Computed values

α-cristobalite SiO₂(101) with 4.9 NH₂ per nm², etch step (*O)3Si(NH2) + HF(g) → (*O)2SiF(NH2) + *OH (HF breaking the Si-O back bond), supercell cross-section 1.63 nm² by rev-vdW-DF2//r2SCAN+rVV10 (remark: r2SCAN+rVV10 missed its lab check on barriers; a higher saddle may lie on the way; the saddle covers only a later part of the step; the surface is metastable, as it has a lower form) → reaction barrier measured from the adsorbed initial state 1.40 eV, ΔE‡ measured from the separated reactants 0.75 eV
Si(100)-(2×1), with one F on each dimer atom, etch step (*Si)SiF3 + Br(g) → *Si• + SiBrF3(g) (Br• breaking the last Si-Si back bond; once the site has reacted with 2 F2), 1.18 nm² cell by rev-vdW-DF2//r2SCAN+rVV10 (remark: r2SCAN+rVV10 missed its lab check on barriers; a barrierless path may exist; semilocal DFT tends to lower or remove radicals' barriers) → reaction barrier with respect to the adsorbed reactant 0.20 eV
β-Si3N4(0001) with 6.0 F and 6.0 NH per nm², ligand transfer F* + Si(CH3)3(NMe2) → NMe2* + SiF(CH3)3, which hands NMe2 to a top Si atom (originally bonded to 3 N and 1 F), 1.50 nm² cell by HSE06-D3(BJ)//r2SCAN+rVV10 (remark: r2SCAN+rVV10 missed its lab check on barriers) → reaction barrier with respect to the adsorbed reactant 2.29 eV, energy of the TS referenced to the separated reactants 1.72 eV, energy barrier of the back reaction from the adsorbed products 2.40 eV, overall energy barrier, desorption included (largest energy rise from any state to any later state) 2.29 eV
Ge(111), with one H on each top Ge atom, etch step (*Ge)SiH(OH)2 + HCl(g) → *GeH + SiHCl(OH)2(g) (HCl breaking the last Si-Ge back bond), 1.25 nm² cell by RPBE//r2SCAN+rVV10 (remark: r2SCAN+rVV10 missed its lab check on barriers) → reaction barrier measured from the adsorbed initial state 1.37 eV, ΔE‡ measured from the separated reactants 1.32 eV, energy barrier for the back reaction from the adsorbed product complex 2.14 eV